Simulation summary

Crystal; System; Method; Remark; Result
amorphous Ga-Zn oxide (Ga:Zn = 2:1); "O atom (bonded to 1 Ga and 2 Zn; 2.53 Å from the defect) at an O vacancy (charge 0; the missing O was bonded to 2 Ga and 1 Zn; nearest metals Ga at 1.4 Å, Ga at 1.7 Å, Zn at 2.3 Å, Ga at 3.1 Å and Ga at 3.1 Å)"; LAK on r²SCAN geometries; "such values missed their lab check; a learned potential made the glass"; quadrupole coupling C_Q of ¹⁷O 3.65 MHz
non-crystalline Ga2O3; "O atom (bonded to 3 Ga; 2.57 Å from the defect) at interstitial H (charge -1; as a hydroxyl; nearest metals Ga at 2.5 Å, Ga at 2.6 Å, Ga at 2.9 Å, Ga at 3.2 Å and Ga at 3.2 Å)"; DFT-r2SCAN; "such values missed their lab check; a learned potential made the glass; it may ionize in a larger cell; metals trap two of the electrons"; "quadrupole coupling C_Q of ¹⁷O 5.52 MHz; field-gradient asymmetry η 0.59"
amorphous GaZnO_x (Ga/Zn = 1/5); "O atom (bonded to 4 Zn; 3.51 Å from the defect) at interstitial H (charge -1; as a hydroxyl; nearest metals Ga at 2.2 Å, Ga at 2.5 Å, Zn at 2.6 Å, Zn at 2.6 Å and Zn at 2.9 Å)"; LAK on r²SCAN geometries; "such values missed their lab check; a learned potential made the glass; it may ionize in a larger cell; metals trap two of the electrons, and in HSE06 such forms are almost never as stable as charge +1"; quadrupole coupling C_Q of ¹⁷O -2.89 MHz
amorphous GaZnO_x (Ga/Zn = 5/1); "O atom (bonded to 3 Ga; 3.81 Å from the defect) at an O vacancy holding one H (charge -1; as H on metal; the missing O was bonded to 2 Ga and 2 Zn; nearest metals Zn at 1.6 Å, Ga at 1.8 Å, Ga at 2.1 Å, Zn at 2.2 Å and Ga at 3.2 Å)"; DFT-r2SCAN; "such values missed their lab check; a learned potential made the glass; metals trap two of the electrons"; "quadrupole coupling C_Q of ¹⁷O 5.64 MHz; field-gradient asymmetry η 0.50"
amorphous GaZnO_x (Ga/Zn = 1/1); "O atom (bonded to 2 Ga and 1 Zn; 2.78 Å from the defect) at interstitial H (charge -1; as H on metal; nearest metals Ga at 1.6 Å, Zn at 2.1 Å, Ga at 2.9 Å, Zn at 3.0 Å and Zn at 3.3 Å)"; HSE06 on r²SCAN geometries; "such values missed their lab check; a learned potential made the glass; usually not the lowest form at this charge"; quadrupole coupling C_Q of ¹⁷O 6.14 MHz
amorphous InGaO_x (In/Ga = 1/5); "O atom (bonded to 1 In and 3 Ga; 3.46 Å from the defect) at an O vacancy (charge 0; the missing O was bonded to 2 In and 2 Ga; nearest metals Ga at 1.0 Å, Ga at 2.2 Å, In at 2.2 Å, In at 2.8 Å and Ga at 3.2 Å)"; HSE06 on r²SCAN geometries; "such values missed their lab check; a learned potential made the glass"; quadrupole coupling C_Q of ¹⁷O 3.91 MHz
amorphous InGaO_x (In/Ga = 1/1); "O atom (bonded to 2 In and 1 Ga; 2.86 Å from the defect) at an O vacancy (charge 0; the missing O was bonded to 2 In and 2 Ga; nearest metals Ga at 1.3 Å, In at 1.9 Å, In at 2.2 Å, Ga at 2.6 Å and Ga at 3.6 Å)"; LAK on r²SCAN geometries; "such values missed their lab check; a learned potential made the glass; the sign means little, as η is near 1"; quadrupole coupling C_Q of ¹⁷O -3.52 MHz
amorphous InGaO_x (In/Ga = 3/1); "O atom (bonded to 2 In and 1 Ga; 3.75 Å from the defect) at interstitial H (charge -1; as a hydroxyl; nearest metals In at 2.4 Å, Ga at 2.6 Å, In at 2.6 Å, In at 2.7 Å and In at 2.8 Å)"; DFT-r2SCAN; "such values missed their lab check; a learned potential made the glass; it may ionize in a larger cell; metals trap two of the electrons, and in HSE06 such forms are almost never as stable as charge +1"; "quadrupole coupling C_Q of ¹⁷O 6.22 MHz; field-gradient asymmetry η 0.54"
amorphous In-Zn oxide (In:Zn = 2:1); "O atom (bonded to 4 In; 2.32 Å from the defect) at an O vacancy (charge +2; the missing O was bonded to 3 In and 1 Zn; nearest metals In at 2.3 Å, Zn at 2.4 Å, In at 2.7 Å, In at 2.8 Å and In at 3.0 Å)"; LAK on r²SCAN geometries; "such values missed their lab check; a learned potential made the glass; includes a lasting rearrangement of the glass"; quadrupole coupling C_Q of ¹⁷O -2.02 MHz
amorphous InGaO_x (In/Ga = 1/2); "O atom (bonded to 2 In and 1 Ga; 2.69 Å from the defect) at interstitial H (charge +1; as a hydroxyl; nearest metals Ga at 2.2 Å, Ga at 2.4 Å, Ga at 2.5 Å, In at 2.9 Å and Ga at 3.3 Å)"; DFT-r2SCAN; "such values missed their lab check; a learned potential made the glass"; "quadrupole coupling C_Q of ¹⁷O 5.99 MHz; field-gradient asymmetry η 0.21"
a-InGaZnO (In:Ga:Zn = 1:4:1); "O atom (bonded to 3 Ga; 2.86 Å from the defect) at interstitial H (charge -1; as H on metal; nearest metals Ga at 1.6 Å, Zn at 1.8 Å, Ga at 2.8 Å, Ga at 2.9 Å and Ga at 3.0 Å)"; DFT-r2SCAN; "such values missed their lab check; a learned potential made the glass; usually not the lowest form at this charge"; "quadrupole coupling C_Q of ¹⁷O 5.58 MHz; field-gradient asymmetry η 0.29"
a-InGaZnO (In:Ga:Zn = 3:2:1); "O atom (bonded to 2 In, 1 Ga and 1 Zn; 3.20 Å from the defect) at an O vacancy with one H 3.5 Å away (charge -1; as H on metal; the missing O was bonded to 1 Ga and 3 Zn; the metals nearest to the vacant site are Zn at 1.5 Å, Ga at 1.7 Å, Zn at 2.0 Å, In at 3.3 Å and Ga at 3.5 Å)"; DFT-r2SCAN; "such values missed their lab check; a learned potential made the glass; metals trap two of the electrons, and in HSE06 such forms are almost never as stable as charge +1"; "quadrupole coupling C_Q of ¹⁷O -2.19 MHz; field-gradient asymmetry η 0.85"
amorphous In-Ga-Zn oxide (In:Ga:Zn = 2:3:1); "O atom (bonded to 1 In and 3 Ga; 3.08 Å from the defect) at an O vacancy (charge 0; the missing O was bonded to 2 In and 1 Ga; nearest metals Ga at 1.5 Å, In at 2.4 Å, In at 2.5 Å, Zn at 2.9 Å and Ga at 2.9 Å)"; LAK on r²SCAN geometries; "such values missed their lab check; a learned potential made the glass"; quadrupole coupling C_Q of ¹⁷O -2.24 MHz
amorphous InGaO_x (In/Ga = 2/1); "O atom (bonded to 3 In; 3.21 Å from the defect) at an O vacancy holding one H (charge -1; as H on metal; the missing O was bonded to 2 In and 1 Ga; nearest metals In at 1.9 Å, In at 2.0 Å, Ga at 2.8 Å, In at 3.4 Å and In at 3.4 Å)"; HSE06 on r²SCAN geometries; "such values missed their lab check; a learned potential made the glass; it may ionize in a larger cell; metals trap two of the electrons, and in HSE06 such forms are almost never as stable as charge +1; includes a lasting rearrangement of the glass"; quadrupole coupling C_Q of ¹⁷O 3.19 MHz
amorphous GaZnO_x (Ga/Zn = 1/2); O atom (bonded to 2 Ga and 1 Zn at 1.84 to 2.00 Å), quenched sample no. 3, free of defects; DFT-r2SCAN; "such values missed their lab check; a learned potential made the glass"; "quadrupole coupling C_Q of ¹⁷O 5.61 MHz; field-gradient asymmetry η 0.46"
amorphous InZnO_x (In/Zn = 5/1); "O atom (neighbours In at 2.09 Å (which has 5 O), In at 2.11 Å (6 O), In at 2.17 Å (6 O), In at 2.40 Å (7 O); 3.95 Å from the defect) at interstitial H (charge -1; as H on metal; nearest metals In at 1.8 Å, In at 1.9 Å, Zn at 2.2 Å, Zn at 3.5 Å and In at 3.5 Å)"; LAK on r²SCAN geometries; "such values missed their lab check; a learned potential made the glass; usually not the lowest form at this charge"; "quadrupole coupling C_Q of ¹⁷O 3.20 MHz; field-gradient asymmetry η 0.47"
amorphous InZnO_x (In/Zn = 1/3); "O atom (bonded to 1 In and 3 Zn; 3.88 Å from the defect) at an O vacancy (charge 0; the missing O was bonded to 3 In and 1 Zn; nearest metals In at 1.8 Å, In at 2.0 Å, Zn at 2.5 Å, In at 2.7 Å and In at 3.5 Å)"; DFT-r2SCAN; "such values missed their lab check; a learned potential made the glass; it may ionize in a larger cell"; "quadrupole coupling C_Q of ¹⁷O 2.29 MHz; field-gradient asymmetry η 0.84"
amorphous In-Ga-Zn oxide (In:Ga:Zn = 2:1:3); "O atom (bonded to 3 In and 1 Zn; 3.15 Å from the defect) at an O vacancy holding one H (charge +1; as H on metal; the missing O was bonded to 2 In, 1 Ga and 1 Zn; nearest metals Ga at 1.7 Å, In at 2.2 Å, In at 2.5 Å, Zn at 2.5 Å and Ga at 3.2 Å)"; LAK on r²SCAN geometries; "such values missed their lab check; a learned potential made the glass"; quadrupole coupling C_Q of ¹⁷O 2.42 MHz
a-InGaZnO (In:Ga:Zn = 1:3:6); O atom (bonded to 1 In, 1 Ga and 1 Zn at 1.85 to 2.13 Å), quenched sample no. 7, free of defects; HSE06 on r²SCAN geometries; "such values missed their lab check; a learned potential made the glass"; quadrupole coupling C_Q of ¹⁷O 3.53 MHz
a-InGaZnO (In:Ga:Zn = 1:2:1); "O atom (bonded to 2 In, 1 Ga and 1 Zn; to 2 In and 1 Ga without the defect; 3.93 Å from the defect) at an O vacancy with two H 2.2 and 4.7 Å away (charge +2; as one H on metal and a hydroxyl; the missing O was bonded to 2 In, 1 Ga and 1 Zn; the metals nearest to the vacant site are Zn at 2.0 Å, Ga at 2.1 Å, In at 2.5 Å, In at 2.9 Å and Ga at 3.2 Å)"; DFT-r2SCAN; "such values missed their lab check; a learned potential made the glass"; "quadrupole coupling C_Q of ¹⁷O 3.77 MHz; field-gradient asymmetry η 0.17"
a-InGaZnO (In:Ga:Zn = 2:1:1); "O atom (bonded to 2 In, 1 Ga and 1 Zn; 4.00 Å from the defect) at an O vacancy with one H 2.2 Å away (charge -1; as H on metal; the missing O was bonded to 1 In and 2 Ga; the metals nearest to the vacant site are Ga at 1.0 Å, Ga at 1.8 Å, In at 2.7 Å, In at 3.0 Å and Zn at 3.4 Å)"; LAK on r²SCAN geometries; "such values missed their lab check; a learned potential made the glass; metals trap two of the electrons, and in HSE06 such forms are almost never as stable as charge +1"; quadrupole coupling C_Q of ¹⁷O -1.10 MHz
amorphous InGaZnO4 of low density (5.53 g/cm³); "O atom (bonded to 2 Ga and 1 Zn; 3.20 Å from the defect) at an O vacancy with one H 2.5 Å away (charge -1; as H on metal; the missing O was bonded to 4 In; the metals nearest to the vacant site are In at 1.9 Å, In at 2.0 Å, In at 2.5 Å, In at 2.7 Å and Ga at 3.6 Å)"; HSE06 on r²SCAN geometries; "such values missed their lab check; a learned potential made the glass; metals trap two of the electrons, and in HSE06 such forms are almost never as stable as charge +1; includes a lasting rearrangement of the glass"; quadrupole coupling C_Q of ¹⁷O 4.93 MHz
amorphous In-Zn oxide (In:Zn = 1:2); "O atom (bonded to 1 In and 3 Zn; 3.40 Å from the defect) at an O vacancy with one H 2.6 Å away (charge -1; as H on metal; the missing O was bonded to 2 In and 1 Zn; the metals nearest to the vacant site are Zn at 1.7 Å, In at 1.7 Å, In at 1.9 Å, In at 3.2 Å and Zn at 3.7 Å)"; DFT-r2SCAN; "such values missed their lab check; a learned potential made the glass; metals trap two of the electrons, and in HSE06 such forms are almost never as stable as charge +1; the sign means little, as η is near 1"; "quadrupole coupling C_Q of ¹⁷O 2.59 MHz; field-gradient asymmetry η 0.96"